Formula & Space group & System & Theory & Density of states within about 0.2 eV of the Fermi level [states/eV per atom] \\
\hline
orthorhombic NbW2Si6 & No. 21 & under uniaxial strain of +2% in the [100] direction & PW91 & 0.249 \\